Computed values

Q: What does r2SCAN+D3(BJ) give for Mo2W2S7Se (space group Pm)?
A: The lattice parameter along the a axis is 5.516 Å, the lattice parameter b is 3.185 Å, the c-axis lattice parameter is 12.46 Å, the density is 6.543 g/cm3, the mean distance to the closest neighbouring atom is 2.410 Å and the conventional unit-cell parameter β is 90.03 degrees.

Q: What does DFT-PBE give for AlInP2 (space group P-4m2) (+1% uniaxial deformation along [110])?
A: The lattice parameter along the a axis is 4.057 Å, the c-axis lattice parameter is 5.707 Å, the density is 3.603 g/cm3, the mean distance to the closest neighbouring atom is 2.445 Å, the shortest P nearest-neighbour distance is 2.408 Å and the longest P–X distance (X = first-shell neighbor) is 2.556 Å.

Task: estimate the DFT-PBEsol result for AlGa2N3 (space group P63mc).
Answer: lattice parameter along the a axis 3.158 Å, c-axis lattice parameter 15.38 Å, density 5.213 g/cm3, mean distance to the closest neighbouring atom 1.919 Å, shortest Al nearest-neighbour distance 1.897 Å and longest Al–X distance (X = first-shell neighbor) 1.912 Å

Task: estimate the DFT-PBEsol result for Zr2TiN3 (space group P21/m).
Answer: lattice parameter along the a axis 5.446 Å, lattice parameter b 3.149 Å, c-axis lattice parameter 7.696 Å, density 6.852 g/cm3, mean distance to the closest neighbouring atom 2.181 Å and conventional unit-cell parameter β 90.05 degrees

Task: estimate the PBE+D3(BJ) result for NbWO4 (space group P-6m2) (-3% isotropic strain within the (0001) plane).
Answer: lattice parameter along the a axis 2.805 Å, c-axis lattice parameter 9.981 Å, density 8.318 g/cm3, mean distance to the closest neighbouring atom 2.034 Å, shortest W nearest-neighbour distance 2.036 Å and longest W–X distance (X = first-shell neighbor) 2.036 Å

Q: What does PBE+U give for FeNiF5 (space group C2/c)?
A: The lattice parameter along the a axis is 8.569 Å, the lattice parameter b is 6.285 Å, the c-axis lattice parameter is 7.514 Å and the conventional unit-cell parameter β is 116.5 degrees.

Q: What does DFT-PBE give for α-sodium aluminate (-2.4% isotropic strain within the (0001) plane)?
A: The lattice parameter along the a axis is 2.830 Å, the c-axis lattice parameter is 16.20 Å, the density is 3.634 g/cm3, the mean distance to the closest neighbouring atom is 2.031 Å, the shortest O nearest-neighbour distance is 1.929 Å and the longest O–X distance (X = first-shell neighbor) is 1.929 Å.
In the lab, NaAlO2 (α-NaFeO2 type, R-3m) shows a density of 3.61 g/cm³ (high-pressure form, synthesised at 110 kbar and 900 C). In the lab, unstrained NaAlO2 (α-NaFeO2 type, R-3m) shows a = 2.868, c = 15.88 Å.

Task: estimate the DFT-PBEsol result for Y2AgO4 (space group I4/mmm).
Answer: lattice parameter along the a axis 3.996 Å, c-axis lattice parameter 11.42 Å, density 6.369 g/cm3 and mean distance to the closest neighbouring atom 2.155 Å

Q: What does DFT-r2SCAN give for SnGeSi2O8 (space group Pm) (-0.75% biaxial strain in the (100) plane)?
A: The lattice parameter along the a axis is 4.388 Å, the lattice parameter b is 2.842 Å, the c-axis lattice parameter is 8.798 Å, the density is 5.683 g/cm3, the mean distance to the closest neighbouring atom is 1.827 Å and the shortest Sn nearest-neighbour distance is 1.981 Å.

Q: What does DFT-PBE give for tantalum pentoxide (space group Pmm2) (+3% isotropic strain within the (100) plane)?
A: The lattice parameter along the a axis is 3.845 Å, the lattice parameter b is 7.639 Å, the c-axis lattice parameter is 6.418 Å, the density is 7.786 g/cm3, the mean distance to the closest neighbouring atom is 1.941 Å and the shortest O nearest-neighbour distance is 1.904 Å.
In experiments on unstrained Ta2O5 (β, orthorhombic), the density is 8.18 g/cm³.

Task: estimate the DFT-PBE result for 1T-rhodium ditelluride (space group P-3m1).
Answer: lattice parameter along the a axis 3.962 Å, c-axis lattice parameter 5.471 Å, density 7.993 g/cm3 and mean distance to the closest neighbouring atom 2.666 Å
When it is measured, a = 3.92, c = 5.41 Å (CdI2 type, high-temperature) and the density is 8.26 g/cm³ (X-ray density).

Q: What does DFT-PBE give for 10H-zinc sulfide (+1.5% uniaxial deformation along [0001])?
A: The lattice parameter along the a axis is 3.836 Å, the c-axis lattice parameter is 31.92 Å, the density is 3.979 g/cm3, the mean distance to the closest neighbouring atom is 2.360 Å, the shortest S nearest-neighbour distance is 2.360 Å and the longest S–X distance (X = first-shell neighbor) is 2.378 Å.
In the lab, unstrained ZnS (wurtzite 10H, P63mc) shows a = 3.824, c = 31.2 Å. In the lab, unstrained ZnS (α (hexagonal), P63mc) shows a density of 4.09 g/cm³ (theoretical density).

Q: What does DFT-PBEsol give for KYAg10 (space group P6/mmm) (-0.8% uniaxial strain along [1-100])?
A: The lattice parameter along the a axis is 5.500 Å, the c-axis lattice parameter is 9.179 Å, the density is 8.284 g/cm3, the mean distance to the closest neighbouring atom is 2.832 Å, the shortest K nearest-neighbour distance is 3.169 Å and the longest K–X distance (X = first-shell neighbor) is 3.615 Å.

Q: What does DFT-PBE give for Si3GeSn2 (space group P3m1)?
A: The lattice parameter along the a axis is 4.189 Å, the c-axis lattice parameter is 10.23 Å, the density is 4.213 g/cm3 and the mean distance to the closest neighbouring atom is 2.461 Å.

Task: estimate the DFT-PBEsol result for VScSiGe (space group Pmc21) (-2.4% isotropic strain within the (100) plane).
Answer: lattice parameter along the a axis 3.774 Å, lattice parameter b 4.945 Å, c-axis lattice parameter 6.507 Å, density 5.376 g/cm3, mean distance to the closest neighbouring atom 2.505 Å and shortest Sc nearest-neighbour distance 2.541 Å

Task: estimate the PBE+U result for Re2Gd5B2C5 (space group Cmmm).
Answer: lattice parameter along the a axis 8.107 Å, lattice parameter b 15.29 Å and c-axis lattice parameter 3.454 Å

Q: What does DFT-PBE give for RuNbO4 (space group Cmmm) (at 5 GPa)?
A: The lattice parameter along the a axis is 6.533 Å, the lattice parameter b is 6.621 Å, the c-axis lattice parameter is 3.100 Å, the density is 6.389 g/cm3 and the mean distance to the closest neighbouring atom is 2.002 Å.

Task: estimate the DFT-PBEsol result for GaInPAs (space group P3m1) (+0.5% isotropic strain within the (11-20) plane).
Answer: lattice parameter along the a axis 4.080 Å, c-axis lattice parameter 6.737 Å, density 4.986 g/cm3, mean distance to the closest neighbouring atom 2.436 Å, shortest As nearest-neighbour distance 2.484 Å and longest As–X distance (X = first-shell neighbor) 2.644 Å

Q: What does DFT-PBE give for CdGeAs2 (space group Amm2) (-2% biaxial strain in the (001) plane)?
A: The lattice parameter along the a axis is 8.312 Å, the lattice parameter b is 8.219 Å, the c-axis lattice parameter is 12.38 Å, the density is 5.260 g/cm3, the mean distance to the closest neighbouring atom is 2.509 Å and the shortest Ge nearest-neighbour distance is 2.439 Å.
Measurements on unstrained CdGeAs2 (I-42d) find a density of 5.61 g/cm³ (298 K, pycnometry).

Q: What does PBE+D3(BJ) give for Pt3TeSe5 (space group Cm) (+0.8% biaxial strain in the (010) plane)?
A: The lattice parameter along the a axis is 11.86 Å, the lattice parameter b is 3.807 Å, the c-axis lattice parameter is 8.267 Å, the density is 9.859 g/cm3, the mean distance to the closest neighbouring atom is 2.549 Å and the shortest Te nearest-neighbour distance is 2.639 Å.

Q: What does DFT-PBE give for a sheet of PbSiCSn?
A: The lattice parameter along the a axis is 3.128 Å, the lattice parameter b is 3.455 Å, the mean distance to the closest neighbouring atom is 2.214 Å and the distance between the outermost atomic planes is 4.780 Å.

Task: estimate the DFT-PBEsol result for WHf2 (space group Cmmm).
Answer: lattice parameter along the a axis 3.298 Å, lattice parameter b 14.40 Å, c-axis lattice parameter 4.787 Å, density 15.80 g/cm3, mean distance to the closest neighbouring atom 2.808 Å and shortest W nearest-neighbour distance 2.639 Å

Q: What does DFT-PBE give for NiCo2Si6 (space group P-3m1)?
A: The lattice parameter along the a axis is 3.791 Å, the c-axis lattice parameter is 9.349 Å, the density is 4.925 g/cm3 and the mean distance to the closest neighbouring atom is 2.304 Å.

Task: estimate the DFT-PBE result for Ti2ZrPb3O9 (space group Pmm2).
Answer: lattice parameter along the a axis 3.954 Å, lattice parameter b 11.77 Å, c-axis lattice parameter 4.627 Å, density 7.345 g/cm3 and mean distance to the closest neighbouring atom 2.024 Å